Calculated properties

Compound & Case & Functional & Remark & Result \\
\hline
amorphous In-Ga-Zn oxide (In:Ga:Zn = 2:1:3) & Ga atom (bonded to 5 O; 2.70 Å from the defect) at an O vacancy (charge 0; the missing O was bonded to 3 In; nearest metals In at 1.9 Å, In at 2.0 Å, In at 2.6 Å, Ga at 2.7 Å and Ga at 3.2 Å) & r2SCAN & such values missed their lab check; a learned potential made the glass & quadrupole coupling C_Q of ⁷¹Ga 18.7 MHz; field-gradient asymmetry η 0.29 \\
amorphous InGaZnO4 & Ga atom (bonded to 5 O; to 6 O without the defect; 2.34 Å from the defect) at an O vacancy holding one H (charge -1; as H on metal; the missing O was bonded to 2 In, 1 Ga and 1 Zn; nearest metals In at 1.8 Å, Zn at 1.9 Å, Ga at 2.3 Å, In at 2.6 Å and Zn at 3.0 Å) & HSE06 on r²SCAN geometries & such values missed their lab check; a learned potential made the glass; it may ionize in a larger cell; metals trap two of the electrons, and in HSE06 such forms are almost never as stable as charge +1 & quadrupole coupling C_Q of ⁷¹Ga 23.1 MHz \\
amorphous indium gallium zinc oxide with an atomic ratio of In:Ga:Zn = 2:3:1 & Ga atom (bonded to 5 O; 3.53 Å from the defect) at an O vacancy with one H 2.9 Å away (charge -1; as H on metal; the missing O was bonded to 1 In and 2 Ga; the metals nearest to the vacant site are Ga at 1.4 Å, Ga at 1.6 Å, In at 2.2 Å, Ga at 2.8 Å and Ga at 3.5 Å) & HSE06 on r²SCAN geometries & such values missed their lab check; a learned potential made the glass; metals trap two of the electrons, and in HSE06 such forms are almost never as stable as charge +1 & quadrupole coupling C_Q of ⁷¹Ga -27.9 MHz \\
non-crystalline Ga-Zn oxide of metal composition Ga:Zn = 5:1 & Ga atom (bonded to 4 O; 2.85 Å from the defect) at an O vacancy (charge +2; the missing O was bonded to 2 Ga and 1 Zn; nearest metals Zn at 2.1 Å, Ga at 2.4 Å, Ga at 2.6 Å, Ga at 2.9 Å and Ga at 3.2 Å) & HSE06 on r²SCAN geometries & such values missed their lab check; a learned potential made the glass & quadrupole coupling C_Q of ⁷¹Ga 24.7 MHz \\
amorphous indium gallium zinc oxide with an atomic ratio of In:Ga:Zn = 1:4:1 & Ga atom (bonded to 4 O; 3.00 Å from the defect) at an O vacancy (charge +2; the missing O was bonded to 1 In and 2 Ga; nearest metals Ga at 2.1 Å, In at 2.1 Å, Ga at 2.6 Å, Ga at 3.0 Å and In at 3.5 Å) & HSE06 on r²SCAN geometries & such values missed their lab check; a learned potential made the glass & quadrupole coupling C_Q of ⁷¹Ga 23.6 MHz \\
non-crystalline In-Ga oxide of metal composition In:Ga = 1:1 & Ga atom (bonded to 4 O; to 5 O without the defect; 2.22 Å from the defect) at an O vacancy with one H 3.4 Å away (charge -1; as H on metal; the missing O was bonded to 3 In and 1 Ga; the metals nearest to the vacant site are In at 1.5 Å, In at 2.0 Å, Ga at 2.2 Å, In at 3.3 Å and Ga at 3.6 Å) & LAK on r²SCAN geometries & such values missed their lab check; a learned potential made the glass; metals trap two of the electrons, and in HSE06 such forms are almost never as stable as charge +1 & quadrupole coupling C_Q of ⁷¹Ga 18.9 MHz \\
amorphous Ga-Zn oxide (Ga:Zn = 2:1) & Ga atom (bonded to 5 O at 1.87 to 1.95 Å), defect-free, quenched sample 5 & r²SCAN with semicore states & such values missed their lab check; a learned potential made the glass; the sign means little, as η is near 1 & quadrupole coupling C_Q of ⁷¹Ga -12.2 MHz \\
non-crystalline In-Ga oxide of metal composition In:Ga = 1:5 & Ga atom (bonded to 4 O; 3.82 Å from the defect) at an O vacancy holding one H (charge -1; as H on metal; the missing O was bonded to 1 In and 2 Ga; nearest metals Ga at 1.3 Å, Ga at 2.0 Å, In at 2.2 Å, Ga at 3.5 Å and Ga at 3.6 Å) & HSE06 on r²SCAN geometries & such values missed their lab check; a learned potential made the glass; metals trap two of the electrons, and in HSE06 such forms are almost never as stable as charge +1 & quadrupole coupling C_Q of ⁷¹Ga 15.9 MHz \\